First-principles data

According to GGA-PBEsol, a free-standing 1 nm diameter [100] nanowire of Co in Fm-3m (26 atoms per repeat) (remark: a lower magnetic state may have been missed) has a maximum atomic magnetic moment of 1.89 μB, an algebraically smallest magnetic moment on any atom (largest moment defined as positive) of 1.60 μB and a sum of local magnetic moments per 26-atom cell of 45.00 μB.

According to PBEsol on rescaled r2SCAN geometries, a free-standing (110) slab, 0.47 nm thick, of tantalum(III) nitride (TaN) in Fm-3m, #225 (3 atomic layers) (remark: functionals differ widely on its moments) has a maximum atomic magnetic moment of 0.00 μB.

At the RPBE on rescaled r2SCAN geometries level, an isolated [110] wire in vacuum, 1.58 nm in diameter, of niobium monophosphide (NbP) in I41md, #109 (58 atoms per repeat, as Nb29P29) (remark: partly reconstructed from the ideal cut; functionals differ widely on its moments) shows a maximum atomic magnetic moment of 0.78 μB, an algebraically smallest magnetic moment on any atom (largest moment defined as positive) of -0.03 μB and a sum of local magnetic moments per 58-atom cell of 2.35 μB.

According to r²SCAN, mode I cleavage on (311) in carbon (C) in Fd-3m, #227 (cut between atomic planes 0.80 Å apart) has a maximum atomic moment m_max at a rigid cleavage opening of 1.4 Å of 0.37 μB, a maximum atomic moment m_max at a rigid cleavage opening of 1.9 Å of 0.38 μB, a maximum atomic moment m_max at a rigid cleavage opening of 2.6 Å of 0.37 μB, a maximum atomic moment m_max at a rigid cleavage opening of 3.6 Å of 0.37 μB and a largest magnetic moment on any atom after complete rigid separation of 0.37 μB.

According to PBEsol on rescaled r2SCAN geometries, an isolated [001] wire in vacuum, 0.48 nm in diameter, of ditungsten nitride (W2N) in I41/amd, #141 (12 atoms per repeat, as W8N4) (remark: functionals differ widely on its moments) has a maximum atomic magnetic moment of 0.12 μB, an algebraically smallest magnetic moment on any atom (largest moment defined as positive) of -0.12 μB and a sum of local magnetic moments per 12-atom cell of 0.00 μB.

At the r²SCAN level, cleavage fracture on a (100) plane decorated with Mo_Cu substitutional defects in copper (Cu) in Fm-3m, #225 (3.92 Mo per nm² or 1 per 4 primitive cells of the plane, neutral cell, cut between atomic planes 1.79 Å apart) shows a largest magnetic moment on any atom after complete rigid separation of 1.96 μB.

According to RPBE on rescaled r2SCAN geometries, a free-standing (100) slab, 1.91 nm thick, of osmium monosilicide (OsSi) in Pm-3m, #221 (13 atomic layers, both faces Si-terminated) (remark: functionals differ widely on its moments) has a maximum atomic magnetic moment of 0.00 μB.

At the r²SCAN level, cleavage on the (111) plane of PbTe in Fm-3m (cut between atomic planes 1.89 Å apart, with Te outermost on one side and Pb on the other) shows a maximum atomic moment m_max at a rigid cleavage opening of 3.6 Å of 0.16 μB.

According to PBEsol on rescaled r2SCAN geometries, an isolated [110] wire in vacuum, 0.65 nm in diameter, of ditantalum silicide (Ta2Si) in I4/mcm, #140 (18 atoms per repeat, as Ta12Si6) has a maximum atomic magnetic moment of 0.17 μB, an algebraically smallest magnetic moment on any atom (largest moment defined as positive) of -0.17 μB and a sum of local magnetic moments per 18-atom cell of 0.00 μB.

According to r²SCAN, an isolated [110] wire in vacuum, 0.44 nm in diameter, of intermetallic Mo3Al in Pm-3n, #223 (7 atoms per repeat, as Al2Mo5) (remark: magnetic here, unlike the bulk, perhaps spuriously; functionals differ widely on its moments) has a maximum atomic magnetic moment of 1.23 μB, an algebraically smallest magnetic moment on any atom (largest moment defined as positive) of -1.15 μB and a sum of local magnetic moments per 7-atom cell of 0.17 μB.

At the RPBE on rescaled r2SCAN geometries level, an isolated [111] wire in vacuum, 0.61 nm in diameter, of tantalum(IV) carbide (TaC) in Fm-3m, #225 (20 atoms per repeat, as Ta10C10) shows a maximum atomic magnetic moment of 0.29 μB, an algebraically smallest magnetic moment on any atom (largest moment defined as positive) of -0.01 μB and a sum of local magnetic moments per 20-atom cell of 1.56 μB.

At the RPBE on rescaled r2SCAN geometries level, a free-standing (11-20) slab, 0.65 nm thick, of molybdenum monophosphide (MoP) in P-6m2, #187 (4 atomic layers, with 5.6 Cl atoms/nm² adsorbed in an ordered layer on the top face) (remark: functionals differ widely on its moments) shows a maximum atomic magnetic moment of 0.07 μB, an algebraically smallest magnetic moment on any atom (largest moment defined as positive) of 0.00 μB and a sum of local magnetic moments per 9-atom cell of 0.09 μB.

According to RPBE on rescaled r2SCAN geometries, an isolated [10-10] wire in vacuum, 1.05 nm in diameter, of rhenium (Re) in P63/mmc, #194 (28 atoms per repeat) (remark: functionals differ widely on its moments) has a maximum atomic magnetic moment of 0.00 μB.

At the r²SCAN level, cleavage fracture on a (01-12) plane decorated with Ca_Al substitutional defects in aluminium oxide (Al2O3) in R-3c, #167 (corundum-type structure, 2.05 Ca per nm² or 1 per 2 primitive cells of the plane, neutral cell, cut between atomic planes 1.35 Å apart, with O outermost on both sides) shows a maximum atomic moment m_max at a rigid cleavage opening of 2.2 Å of 0.32 μB and a largest magnetic moment on any atom after complete rigid separation of 0.31 μB.

According to r²SCAN, cleavage fracture on a (100) plane decorated with Cr_Mo substitutional defects in molybdenum (Mo) in Im-3m, #229 (2.52 Cr per nm² or 1 per 4 primitive cells of the plane, neutral cell, cut between atomic planes 1.58 Å apart) (remark: r2SCAN probably overstates the clean faces' magnetism) has a maximum atomic moment m_max at a rigid cleavage opening of 0.25 Å of 2.13 μB, a maximum atomic moment m_max at a rigid cleavage opening of 0.45 Å of 2.53 μB, a maximum atomic moment m_max at a rigid cleavage opening of 0.65 Å of 2.76 μB, a maximum atomic moment m_max at a rigid cleavage opening of 0.9 Å of 2.94 μB, a maximum atomic moment m_max at a rigid cleavage opening of 1.4 Å of 3.11 μB and a largest magnetic moment on any atom after complete rigid separation of 3.26 μB.

According to r²SCAN, a free-standing (111) slab, 0.76 nm thick, of cobalt monosilicide (CoSi) in P213, #198 (12 atomic layers, unlike faces with the top one Co-terminated and cut 0.71 Å above the next Si layer, with 3 N atoms/nm² adsorbed in an ordered layer on the top face) (remark: magnetic here, unlike the bulk, perhaps spuriously; functionals differ widely on its moments) has a maximum atomic magnetic moment of 1.04 μB, an algebraically smallest magnetic moment on any atom (largest moment defined as positive) of -0.04 μB and a sum of local magnetic moments per 25-atom cell of 8.75 μB.